## KYPt$_2$As$_2$ [#25], fixed KYPt$_2$Sb$_2$ cell
r²SCAN results
DOS near E$_F$ (about ±0.2 eV): 0.500 states/eV per atom

## B2 ZrPt
PBEsol results
DOS near E$_F$ (about ±0.2 eV): 0.984 states/eV per atom

## FeTe, atomically thin sheet
MS2 results
remark: doubtful
DOS near E$_F$ (about ±0.2 eV): 0.226 states/eV per atom
spin polarization P close to the Fermi level: -10.16 %

## Ge$_2$Si$_3$C$_3$Sn$_2$ [#160], (0001)-plane biaxial strain: +2%, cell clamped out of plane
PBEsol results
remark: doubtful: the k-mesh, or the interpolation on it, may be too coarse
DOS near E$_F$ (about ±0.2 eV): 0.083 states/eV per atom

## LiCuB2Si2 [P-3m1], at 3 GPa
LDA results
DOS near E$_F$ (about ±0.2 eV): 0.149 states/eV per atom

## TaWSSe$_3$ [#156]
PBE+D3(BJ) results
DOS near E$_F$ (about ±0.2 eV): 0.434 states/eV per atom
modulus of rigidity (Hill average): 35.80 GPa
aggregate Young's modulus Y (VRH): 88.84 GPa
elastic stiffness c11: 185.1 GPa
elastic stiffness c12: 51.48 GPa
elastic stiffness c13: 10.75 GPa

## ε-Ag3Sn [Pmmn], -0.8% uniaxial strain along [001]
PBE results
DOS near E$_F$ (about ±0.2 eV): 0.282 states/eV per atom
E(ε) − E(0): 0.094 meV per atom
uniaxial normal stress (compression negative): -0.408 GPa

## face-centered cubic Pd
PBEsol results
DOS near E$_F$ (about ±0.2 eV): 2.138 states/eV per atom
average v$_F$: 2.964 10⁵ m/s
T$_m$: 1797 K
observed: melting point 1549 °C

## CaFe$_2$As$_2$ [#139], fixed BaFe$_2$As$_2$ cell
PBE results
DOS near E$_F$ (about ±0.2 eV): 0.836 states/eV per atom
spin polarization P close to the Fermi level: -22.03 %
largest on-site spin moment: 2.444 μB
observed: unstrained CaFe2As2 (I4/mmm): ordered moment 0.8 μB (for Fe)

## CoPdSi$_2$ [#4], (100)-plane biaxial strain: +3%, cell clamped out of plane
PBE results
DOS near E$_F$ (about ±0.2 eV): 0.462 states/eV per atom
E(ε) − E(0): 25.59 meV per atom
average in-plane stress (σ$_{xx}$ + σ$_{yy}$)/2 (tensile > 0): 9.639 GPa

## NbIrSi$_2$ [#11], pressure: 6 GPa
PBE results
DOS near E$_F$ (about ±0.2 eV): 0.517 states/eV per atom

## RuCu [#65]
r2SCAN+rVV10 results
DOS near E$_F$ (about ±0.2 eV): 1.227 states/eV per atom
average v$_F$: 3.780 10⁵ m/s

## Co$_3$Pt$_3$Fe$_2$ [#160]
PBE results
DOS near E$_F$ (about ±0.2 eV): 1.038 states/eV per atom
spin polarization P close to the Fermi level: -63.32 %
largest on-site spin moment: 2.866 μB

## MnRuCo$_2$Pb$_2$ [#164]
PBE results
DOS near E$_F$ (about ±0.2 eV): 0.548 states/eV per atom
spin polarization P close to the Fermi level: 19.29 %
largest on-site spin moment: 3.331 μB

## Rh$_3$AgB$_4$ [#25]
PBE results
DOS near E$_F$ (about ±0.2 eV): 0.612 states/eV per atom

## Ca$_3$Ag$_2$ [#127]
PBE results
remark: doubtful
DOS near E$_F$ (about ±0.2 eV): 0.792 states/eV per atom

## SnTaS$_2$Se$_2$ [#156]
TPSS results
DOS near E$_F$ (about ±0.2 eV): 0.460 states/eV per atom

## Ta2Ag [Cmmm]
PBEsol results
DOS near E$_F$ (about ±0.2 eV): 0.905 states/eV per atom

## Heusler FeCo$_2$In, -2% axial strain in the [111] direction
PBEsol results
remark: doubtful
DOS near E$_F$ (about ±0.2 eV): 0.325 states/eV per atom
spin polarization P close to the Fermi level: 27.74 %

## B2 MgAg, pressure: 12 GPa
SCAN results
DOS near E$_F$ (about ±0.2 eV): 0.246 states/eV per atom
average v$_F$: 13.76 10⁵ m/s

## HfZr3N4 [C2/m], +2.4% uniaxial strain along [010]
LAK results
DOS near E$_F$ (about ±0.2 eV): 0.309 states/eV per atom

## ZrHf2Si2Ge [Cmmm], at 15 GPa
PBE results
DOS near E$_F$ (about ±0.2 eV): 0.400 states/eV per atom

## Cs$_2$PbBrI$_5$ [#107]
PBEsol results
DOS near E$_F$ (about ±0.2 eV): 0.333 states/eV per atom

## WMoCo6 [P-6m2], +1% uniaxial strain along [0001]
PBE results
DOS near E$_F$ (about ±0.2 eV): 0.727 states/eV per atom
spin polarization P close to the Fermi level: -10.90 %
largest on-site spin moment: 0.394 μB
E(ε) − E(0): 1.545 meV per atom
uniaxial normal stress (compression negative): 4.301 GPa

## Hf$_3$ZrN$_4$ [#221]
AM05 results
DOS near E$_F$ (about ±0.2 eV): 0.321 states/eV per atom

## HfCo$_2$Cu [#156], fixed TiCo$_2$Cu cell
PW91 results
DOS near E$_F$ (about ±0.2 eV): 0.706 states/eV per atom
average v$_F$: 3.323 10⁵ m/s
spin polarization P close to the Fermi level: -37.27 %
largest on-site spin moment: 1.603 μB

## TaVN$_2$ [#187]
PBE results
remark: doubtful
DOS near E$_F$ (about ±0.2 eV): 0.087 states/eV per atom

## Sr2RuSnO6 [C2/m], +0.5% uniaxial strain along [100]
PBEsol results
DOS near E$_F$ (about ±0.2 eV): 0.490 states/eV per atom
spin polarization P close to the Fermi level: -99.24 %
largest on-site spin moment: 1.371 μB
E(ε) − E(0): 0.155 meV per atom
uniaxial normal stress (compression negative): 0.888 GPa

## Ta$_2$Nb$_2$WC$_5$ [#166], (0001)-plane biaxial strain: +2%, cell clamped out of plane
PBEsol results
remark: doubtful: the k-mesh, or the interpolation on it, may be too coarse
DOS near E$_F$ (about ±0.2 eV): 0.389 states/eV per atom

## WNbS$_3$Se, atomically thin sheet, +1.5% in-plane uniaxial strain perpendicular to the shortest lattice vector
GFN1-xTB (tight binding) results
DOS near E$_F$ (about ±0.2 eV): 0.766 states/eV per atom
E(ε) − E(0): 1.548 meV per atom
uniaxial membrane stress (negative in compression): 1.040 N/m

## VPtTe$_4$ [#10], -1% (001) biaxial strain
PBE+D3(BJ) results
DOS near E$_F$ (about ±0.2 eV): 0.554 states/eV per atom
spin polarization P close to the Fermi level: 42.83 %
largest on-site spin moment: 1.535 μB
E(ε) − E(0): 1.134 meV per atom
average in-plane stress (σ$_{xx}$ + σ$_{yy}$)/2 (tensile > 0): -0.660 GPa

## Nb2CN [P4/nmm]
LDA results
DOS near E$_F$ (about ±0.2 eV): 0.417 states/eV per atom